Q: What does harmonic transition-state theory on rev-vdW-DF2 give for the reaction Co(CO)3(NO)* → Co(CO)3* + NO* on Al/Co-terminated CoAl(110) (remark: this method missed its lab check on barriers; the program warned about an electronic state; no saddle was found on the path)?
A: The log10 of the rate constant of the forward reaction in s⁻¹ at 200 °C is 11.9, the log10 of the rate constant of the forward reaction in s⁻¹ at 300 °C is 12.2, the log10 of the rate constant of the forward reaction in s⁻¹ at 400 °C is 12.4, the log10 kb (s⁻¹ per site, unit coverages) at 300 °C is 4.6 and the log10 of the reactive uptake coefficient per gas-surface collision at T = 300 °C is 0.0.

Q: What does scalar-relativistic r2SCAN give for an isolated pair of neutral Cr and Pb atoms (lowest electronic state found, spin-unrestricted)?
A: The net number of unpaired electrons at 0.3 Å is 2, the net number of unpaired electrons at 0.35 Å is 0.00, the net number of unpaired electrons at 0.4 Å is 0.00, the net number of unpaired electrons at 0.45 Å is 0.00, the net number of unpaired electrons at 0.6 Å is 0.00 and the net number of unpaired electrons at 0.7 Å is 0.00.

Q: What does CCSD(T)//ωB97X-D3(BJ) give for dissociative electron attachment to gas-phase NH2I yielding H⁻ and NHI (remark: not checked against measurements)?
A: The thermochemical onset at 0 K is 3.29 eV.

Task: estimate the transition-state theory on r2SCAN+rVV10 result for the reaction Ru(tmm)(CO)3 → Ru(tmm)(CO)2* + CO (Ru(tmm)(CO)3 = tricarbonyl(trimethylenemethane)ruthenium) at a full inhibitor layer of (dimethylamino)trimethylsilane (bound by SiMe3(NMe2) + H* → SiC3H9* + C2H7N; 2.8 per nm²), less one molecule per cell, on amorphous SiO2 surface bearing 4.1 OH groups per nm² (A = 1.45 nm², P = 10 Pa) (remark: not checked against measurements; one patch of a glass that a learned potential made; the slab has a lower form; with estimated vibrations).
Answer: base-10 logarithm of the per-site net rate in s⁻¹ at 150 °C, assuming no competing reactions -17.3, base-10 logarithm of the per-site net rate in s⁻¹ at 250 °C, assuming no competing reactions -14.3 and base-10 logarithm of the per-site net rate in s⁻¹ at 350 °C, assuming no competing reactions -12.3

Task: estimate the r2SCAN result for hydrogen at an interstitial site complexed with nitrogen at an interstitial site in m-HfO2 (M_tot = 0 μ_B at q = 0, M_tot = 1 μ_B at q = -1) (remark: one charge is never the lowest (negative U); such energies were too low in their lab check).
Answer: vertical photoionization energy for electron emission from charge state -1 4.19 eV

Q: What does rev-vdW-DF2 give for atomic F adsorbed on Ru(0001) precovered with 7.9 SiF per nm² (1.02 nm² cell) (remark: the layer has a lower arrangement that the search missed; the search may have missed a lower arrangement of the layer)?
A: The q_Bader(ads) is -0.67 e, the ΔΦ (after minus before adsorption) is 0.18 eV and the highest adsorbate normal-mode frequency (harmonic approximation) is 394 1/cm.

Q: What does B2GP-PLYP-D3(BJ)//ωB97X-D3(BJ) give for the H⁻ + SiH2CH2⁺ ion-pair channel of gas-phase CH2SiH3 under electron impact (parent molecule: silylmethyl radical) (remark: not checked against measurements)?
A: The thermochemical onset at 0 K is 10.44 eV.

Task: estimate the LC-ωPBE-D3(BJ)/SMD//B3LYP-D4 result for the wet chemical oxidation of the In-Sb bond in InSb (cluster model In(OH)2(H2O)-SbH2) by aqueous Br2 (3 further explicit waters, etchant at 1 mol/L) (remark: this method missed its lab check; includes the metal's uptake of water; the metal may hold too few waters).
Answer: complexation free energy at 25 °C (reactant complex minus separated reactants) 30.1 kJ/mol and Gibbs free energy change from the separated reactants to the product complex at 25 °C -285.8 kJ/mol

Task: estimate the r2SCAN molecular dynamics result for one impact of a neutral 42 eV Ar atom on graphite(0001) (incident along the normal, aimed at a point 0.1 Å from the middle of the widest gap between the top atoms, on a line that passes 1.32 Å from C at the top and 1.36 Å from C at the top, slab at 0 K, depths below the host's highest atom, negative above it) (remark: the total energy wasn't well conserved; one trajectory, not a mean).
Answer: ΔPE at 57.5 fs 16.20 eV, ΔPE at 73.4 fs 21.25 eV, ΔPE at 88.4 fs 20.76 eV, ΔPE at 101.1 fs 25.18 eV, ΔPE at 141.9 fs 9.73 eV and ΔPE at 348.2 fs 13.32 eV

Task: estimate the LAK on r2SCAN geometries result for an O atom (bonded to 4 In; 3.98 Å from the defect) (the higher in coupling of 2 such) at an O vacancy holding two H (charge +2; as one H on metal and a hydroxyl; the missing O was bonded to 1 In and 2 Ga; nearest metals Ga at 1.7 Å, Ga at 2.2 Å, In at 2.4 Å, In at 3.2 Å and Ga at 3.4 Å) in indium gallium oxide (amorphous, 3 In per 1 Ga) (remark: such values missed their lab check; a learned potential made the glass; includes a lasting rearrangement of the glass).
Answer: ¹⁷O QCC (C_Q) 2.73 MHz

Task: estimate the ωB97X-D3(BJ) result for the product complex of the gas-phase silylation Pt(MeCp)(CH3)3 + SiH4 → Pt(SiH3)(CH3)3 + MeCpH (singlet; MeCpH: 1-methylcyclopentadiene).
Answer: hydrogen–carbon distance for the bond that the reaction forms 1.10 Å and H-C Mayer bond order (bond formed by the reaction) 0.92

Task: estimate the PBEsol on HSE06 geometries result for Au on Si's site next to interstitial H in diamond cubic Si (Fd-3m) (charge 0, spin 1, about Cs symmetry, nucleus: Si with 3 Si at 2.33 to 2.35 Å and 1 Au at 2.36 Å, 2.36 Å from the atom with the most spin) (remark: the ground state is unsure).
Answer: spin density integrated over the atom's Voronoi cell 0.098 electrons

Q: What does r2SCAN give for an O atom (bonded to 2 In and 1 Ga; 2.82 Å from the defect) at an O vacancy holding one H (charge +1; as H on metal; the missing O was bonded to 2 Ga and 1 Zn; nearest metals Ga at 1.8 Å, Zn at 1.8 Å, Ga at 2.9 Å, Zn at 3.8 Å and Ga at 3.9 Å) in InGaZnO4 in the amorphous state (remark: not checked against measurements; a learned potential made the glass; without the cell's charged background, about 0.2 eV higher per unit of positive charge; with the core hole its sign may differ)?
A: The O 1s binding energy shift without final-state effects, relative to the O average in the defect-free film is 0.00 eV and the initial-state O 1s core-level shift (CLS) from the same atom's binding energy in the pristine structure is 0.12 eV.

Q: What does ωB97M-V//ωB97X-D3(BJ) give for gaseous OsCl4⁻ (anion of: osmium tetrachloride)?
A: The multiplicity of the most stable spin state is 4.

Q: What does RPBE on rescaled PBEsol geometries give for the (5 0 1) face of Rh (Fm-3m) (stepped surface with (100) terraces, unreconstructed) (remark: not checked against measurements)?
A: The specific surface energy is 2.3 J/m^2.

Task: estimate the PBE0-D3(BJ)//ωB97X-D3(BJ) result for the O⁻ + ZrBr2⁺ ion-pair channel of gas-phase ZrOBr2 under electron impact (remark: not checked against measurements).
Answer: thermochemical onset at 0 K 13.15 eV

Q: What does r2SCAN-D4//ωB97X-D3(BJ) give for the gas-phase dissociation W(CO)4(SMe2) → W(CO)4 + Me2S (remark: not checked against measurements)?
A: The 0 K bond dissociation energy is 1.76 eV.

Task: estimate the harmonic transition-state theory on optB88-vdW//rev-vdW-DF2 result for the surface step WCl* + H* → W* + HCl* on the W(110) surface (remark: the same calculation in rev-vdW-DF2 missed its lab check on barriers; only an estimate, as no saddle converged).
Answer: log₁₀(k1/s⁻¹), forward step, per site with θ = 1 for each adsorbed reactant, T = 200 °C -11.3, log₁₀(k1/s⁻¹), forward step, per site with θ = 1 for each adsorbed reactant, T = 300 °C -7.0, log₁₀(k1/s⁻¹), forward step, per site with θ = 1 for each adsorbed reactant, T = 400 °C -3.9 and log10 kb (s⁻¹ per site, unit coverages) at 300 °C 12.6

Task: estimate the CCSD(T)//PBE0-D3(BJ) result for the gas-phase reaction Si(iBu)Cl3 → SiCl3 + iBu.
Answer: bond-breaking enthalpy at 298 K 382.0 kJ/mol

Task: estimate the HSE06 + Boltzmann transport with a constant mean free path result for Ru2SrAs2 (I4/mmm) (r2SCAN lattice parameters and atomic positions) (remark: not checked against measurements).
Answer: orbital magnetoresistance with the field perpendicular to the current (three-axis average, field × mean free path = 100 T nm) 0.36 %, orbital magnetoresistance with the field perpendicular to the current (three-axis average, field × mean free path = 1000 T nm) 15 %, ordinary (orbital) longitudinal magnetoresistance averaged over three axes at a field–mean-free-path product of 100 T nm 0.089 % and ordinary (orbital) longitudinal magnetoresistance averaged over three axes at a field–mean-free-path product of 1000 T nm 2.5 %

Q: What does r2SCAN give for diffusion of interstitial hydrogen in ZrB2 (P6/mmm) (highest saddle point for diffusion in the (001) plane, H coordinated by 2 B)?
A: The lower H vibrational frequency ħω normal to the jump path in a rigid host lattice is 218 meV and the upper local-mode energy ħω_⊥ of hydrogen transverse to the path (frozen host) is 242 meV.

Q: What does PBEsol ΔSCF on r2SCAN+rVV10 geometries give for a B atom (in B2H5; bonded to 4 H and B) of the adsorbed product of the step O-H* + B2H6 → O-B2H5* + H2 on hydroxylated α-Al2O3(0001) (15.3 bridging OH/nm²) (surface concentration Γ = 0.73 nm⁻²) (remark: not checked against measurements; the product may have lower forms)?
A: The B 1s binding energy minus that of B bonded to 4 H and B in gaseous B2H6 is -2.88 eV.

Q: What does ωB97M-V/C-PCM//B3LYP-D4 give for the aqueous cleavage of the Ge-Si bond of Ge(OSiH3)2(SiH3)-SiH3 (a cluster model of SiGe under its native oxide) by F⁻ (with 3 extra explicit water molecules and 1 M etchant, via an associative route) (remark: this method missed its lab check; in ωB97M-V/SMD it lies below a neighboring minimum, so is no barrier from that side)?
A: The G_rel of the 3rd TS (H transfer, T = 25 °C, zero at separated reactants) is 113.5 kJ/mol.

Q: What does scalar-relativistic CCSD(T) give for an isolated pair of neutral Sc and Co atoms (lowest electronic state found, head-on collision, by centre-of-mass energy) (remark: not checked against measurements)?
A: The minimum internuclear distance at a collision energy of 1000 eV is 0.507 Å and the minimum internuclear distance at a collision energy of 3000 eV is 0.3404 Å.

Task: estimate the PBEsol on r2SCAN+rVV10 geometries result for a freestanding anatase (I41/amd) TiO2 (100) slab with 4 cation layers (adsorbate-free) (remark: not checked against measurements).
Answer: specific surface energy (mean of both faces) 0.6 J/m^2 and magnitude of the vacuum-level step across the film 0.00 eV

Task: estimate the RPBE-D3//r2SCAN+rVV10 result for ClF3 adsorbed on hydroxylated wurtzite ZnO(10-10), with 3.0 terminal OH, 3.0 bridging OH and 3.0 H2O per nm² (coverage 0.75 per nm², reacted: split into OFCl (with O from the surface, unbound) and 2 × F (on Zn), 2 Cl-F bonds opened) (remark: not checked against measurements; other products may be lower).
Answer: reactive chemisorption energy, gas-phase reference (negative = exothermic) -2.23 eV

Q: What does rev-vdW-DF2 give for the surface reaction HCOOH_ads → HCO_ads + OH_ads over Ir(211) (remark: this method missed its lab check)?
A: The ETS − EIS, with the adsorbed reactant as initial state is 0.48 eV and the ETS − E(gas-phase reactant) is -0.63 eV.

Task: estimate the ωB97M-V//ωB97X-D3(BJ) result for the gas-phase dissociation C4H2 → CHCCC + H (parent molecule: butadiyne) (remark: not checked against measurements).
Answer: 0 K bond dissociation energy 5.52 eV

Q: What does r2SCAN-D4/SMD//B3LYP-D4 give for the aqueous-phase hydrolysis of the Ge-Te linkage by water in the GeH2(OH)-TeGeH3 cluster representing GeTe (neat H₂O, direct path not via an adduct, 3 added explicit H₂O) (remark: this method missed its lab check; the change with temperature is unreliable)?
A: The log10 of the per-bond transition state theory rate in s⁻¹ at 80 °C in pure H2O is 3.2 and the log10 of the per-bond transition state theory rate in s⁻¹ at 160 °C in pure H2O is 3.4.

Q: What does RPBE//rev-vdW-DF2 give for atomic bromine adsorbed on TiN(100) exposing both N and Ti atoms (remark: the same calculation in rev-vdW-DF2 missed its lab check)?
A: The binding energy to the surface (negative if bound) is -3.10 eV and the formation energy relative to HBr(g) and H2(g) is -1.51 eV.

Q: What does r2SCAN with spin–orbit coupling give for CaCd2 (Imma) (r2SCAN structure, axes a < b < c)?
A: The ballistic-limit conductance per cross-sectional area, current crossing the (111) plane is 0.489 ×10¹⁵ S/m².

Task: estimate the r2SCAN+rVV10 result for wurtzite AlN with an In cation site fraction of 8.33% and every dopant column along c fully occupied (fully relaxed Al44In4N48 supercell).
Answer: average Born effective charge of Al perpendicular to the c axis 2.55 e, mean Z*zz of Al (z ∥ c) 2.66 e, average Born effective charge of In perpendicular to the c axis 2.62 e, mean Z*zz of In (z ∥ c) 3.11 e, average Born effective charge of N perpendicular to the c axis -2.55 e and mean Z*zz of N (z ∥ c) -2.70 e